Simulation summary

NaBN2H6 [P21/c] | r2SCAN+SOC | VB spin splitting 0.00 meV | spin-splitting parameter α of the valence band 0.00 eV Å | conduction band spin-splitting energy 0.00 meV | linear spin-splitting coefficient of the conduction band 0.00 eV Å
Ag2Se2O7 [P-1] | r2SCAN+SOC | VB spin splitting 0.00 meV | spin-splitting parameter α of the valence band 0.00 eV Å | conduction band spin-splitting energy 0.00 meV | linear spin-splitting coefficient of the conduction band 0.00 eV Å
C16H10N4 [P-1] | r2SCAN+SOC | VB spin splitting 0.00 meV | spin-splitting parameter α of the valence band 0.00 eV Å | conduction band spin-splitting energy 0.00 meV | linear spin-splitting coefficient of the conduction band 0.00 eV Å
Cs2ThMo3O12 [Pnnm] | r2SCAN+SOC | VB spin splitting 0.00 meV | spin-splitting parameter α of the valence band 0.00 eV Å | conduction band spin-splitting energy 0.00 meV | linear spin-splitting coefficient of the conduction band 0.00 eV Å
CaSO3 [P2_1/m] | r2SCAN+SOC | VB spin splitting 0.00 meV | spin-splitting parameter α of the valence band 0.00 eV Å | conduction band spin-splitting energy 0.00 meV | linear spin-splitting coefficient of the conduction band 0.00 eV Å
YScTeO6 [P-31c] | r2SCAN+SOC | VB spin splitting 0.00 meV | spin-splitting parameter α of the valence band 0.00 eV Å | conduction band spin-splitting energy 0.00 meV | linear spin-splitting coefficient of the conduction band 0.00 eV Å
Tl8HfMo6O24 [C2/m] | r2SCAN+SOC | VB spin splitting 0.00 meV | spin-splitting parameter α of the valence band 0.00 eV Å | conduction band spin-splitting energy 0.00 meV | linear spin-splitting coefficient of the conduction band 0.00 eV Å
TlPb2LaBr8 [P2/m] | r2SCAN+SOC | VB spin splitting 0.00 meV | spin-splitting parameter α of the valence band 0.00 eV Å | conduction band spin-splitting energy 0.00 meV | linear spin-splitting coefficient of the conduction band 0.00 eV Å
HP3-SiS2 | r2SCAN+SOC | VB spin splitting 14 meV | conduction band spin-splitting energy 0.00 meV
Na5AlS4 [P21/m] | r2SCAN+SOC | VB spin splitting 0.00 meV | spin-splitting parameter α of the valence band 0.00 eV Å | conduction band spin-splitting energy 0.00 meV | linear spin-splitting coefficient of the conduction band 0.00 eV Å
LaAuO2 [R-3m] | r2SCAN+SOC | VB spin splitting 0.00 meV | spin-splitting parameter α of the valence band 0.00 eV Å | conduction band spin-splitting energy 0.00 meV | linear spin-splitting coefficient of the conduction band 0.00 eV Å
CaMg2F6 [C2/m] | r2SCAN+SOC | VB spin splitting 0.00 meV | spin-splitting parameter α of the valence band 0.00 eV Å | conduction band spin-splitting energy 0.00 meV | linear spin-splitting coefficient of the conduction band 0.00 eV Å
C10H14N8O5 [Pmmn] | r2SCAN+SOC | VB spin splitting 0.00 meV | spin-splitting parameter α of the valence band 0.00 eV Å | conduction band spin-splitting energy 0.00 meV | linear spin-splitting coefficient of the conduction band 0.00 eV Å
Li8PtO6 [R-3] | r2SCAN+SOC | VB spin splitting 0.00 meV | spin-splitting parameter α of the valence band 0.00 eV Å | conduction band spin-splitting energy 0.00 meV | linear spin-splitting coefficient of the conduction band 0.00 eV Å
LuBi3O6 [R-3] | r2SCAN+SOC | VB spin splitting 0.00 meV | spin-splitting parameter α of the valence band 0.00 eV Å | conduction band spin-splitting energy 0.00 meV | linear spin-splitting coefficient of the conduction band 0.00 eV Å
Rb2Hg(CN)4 [Fd-3m] | r2SCAN+SOC | VB spin splitting 0.00 meV | spin-splitting parameter α of the valence band 0.00 eV Å | conduction band spin-splitting energy 0.00 meV | linear spin-splitting coefficient of the conduction band 0.00 eV Å
TlBa3RhO6 [R-3c] | r2SCAN+SOC | VB spin splitting 0.00 meV | spin-splitting parameter α of the valence band 0.00 eV Å | conduction band spin-splitting energy 0.00 meV | linear spin-splitting coefficient of the conduction band 0.00 eV Å
boehmite (AlO(OH)) [Cmc2_1] | r2SCAN+SOC | VB spin splitting 0.00 meV | conduction band spin-splitting energy 0.00 meV
Na5HfAs3 [P2_1/c] | r2SCAN+SOC | VB spin splitting 0.00 meV | spin-splitting parameter α of the valence band 0.00 eV Å | conduction band spin-splitting energy 0.00 meV | linear spin-splitting coefficient of the conduction band 0.00 eV Å
Na5CuO2(CO3) [Pmm2] | r2SCAN+SOC | VB spin splitting 0.00 meV | conduction band spin-splitting energy 0.00 meV
Ba2GeAsN [P2_1/m] | r2SCAN+SOC | VB spin splitting 0.00 meV | spin-splitting parameter α of the valence band 0.00 eV Å | conduction band spin-splitting energy 0.00 meV | linear spin-splitting coefficient of the conduction band 0.00 eV Å
Li5MnN4 [Pmmn] | r2SCAN+SOC | VB spin splitting 0.00 meV | spin-splitting parameter α of the valence band 0.00 eV Å | conduction band spin-splitting energy 0.00 meV | linear spin-splitting coefficient of the conduction band 0.00 eV Å
Fr2TlF5 [P4/mmm] | r2SCAN+SOC | VB spin splitting 0.00 meV | spin-splitting parameter α of the valence band 0.00 eV Å | conduction band spin-splitting energy 0.00 meV | linear spin-splitting coefficient of the conduction band 0.00 eV Å
C15H9Br3N2O4S [P-1] | r2SCAN+SOC | VB spin splitting 0.00 meV | spin-splitting parameter α of the valence band 0.00 eV Å | conduction band spin-splitting energy 0.00 meV | linear spin-splitting coefficient of the conduction band 0.00 eV Å